Calculated properties

Ca₂Al₃O₆ (I4̄3m, No. 217)
functional: PBEsol, Reuss's bound at 300 K
Reuss lower bound on the bulk modulus at room temperature from GGA-PBEsol: 46.8 GPa